DFT results

GGA-PBEsol run on Zn in place of Cu at a Σ5 symmetric tilt grain boundary in FCC Cu (boundary plane (210), tilt axis [001]), one zinc atom for every 0.14 nm² of grain boundary, elongated normal to it at 0 K with transverse dimensions constrained, 30-site bicrystal of least width 3.6 Å, boundaries separated by 12 Å, strain based on the clean bicrystal's length, positive values tensile finished: normal stress under 18% tensile strain = 18.7 GPa, normal stress under 19.5% tensile strain = 19.0 GPa, normal stress under 20.25% tensile strain = 18.9 GPa